aqueous cleavage of the Sn-O bond of Sn(OH)3-OZn(OH)(H2O)2 (a cluster model of an oxide of In, Ga, Zn or Sn, such as IGZO or ITO) by F⁻, 3 additional explicit waters, etchant concentration 1 mol/L, via initial coordination of the entering group to the metal by ωB97M-V/SMD//B3LYP-D4 (remark: this method missed its lab check; includes the metal's uptake of water; the metal may hold too few waters; forms with a further bridge, which can be much lower, were left out) -> relative Gibbs energy of the pre-reactive complex (25 °C, separated reactants as zero) -81.4 kJ mol⁻¹, Gibbs energy of activation Δ‡G for TS1 measured from the isolated reactants (formation of the Sn-F bond, 25 °C) -44.3 kJ mol⁻¹, Gibbs energy with respect to the infinitely separated reactants of the intermediate with the bond intact and a new group other than water coordinated to the metal at 25 °C -98.6 kJ mol⁻¹, free energy of the second transition state (Sn–O bond breaking) relative to the isolated reactants at 25 °C -42.1 kJ mol⁻¹, Gibbs free energy of the product complex relative to the separated reactants at 25 °C -83.2 kJ mol⁻¹
Si-O bond breaking by HF<sub>2</sub>⁻(aq) in SiO<sub>2</sub> modeled as a Si(OH)<sub>3</sub>-OSiH<sub>3</sub> cluster, 4 extra explicit H2O, [etchant] = 1 M, associative pathway by PBE0-D3(BJ)/SMD//B3LYP-D4 (remark: this method missed its lab check) -> relative Gibbs energy of the pre-reactive complex (25 °C, separated reactants as zero) 3.9 kJ mol⁻¹, Gibbs free energy of the first transition state (Si-F bond formation and H transfer) relative to the separated reactants at 25 °C 52.0 kJ mol⁻¹, ΔG<sub>IM</sub> relative to the sum of the isolated reactants (adduct intermediate, T = 25 °C) 30.0 kJ mol⁻¹, Gibbs energy of the Si–O cleavage/H-transfer transition state TS2 at 25 °C relative to the reactants at infinite separation 52.3 kJ mol⁻¹, Gibbs free energy of the product complex relative to the separated reactants at 25 °C 3.7 kJ mol⁻¹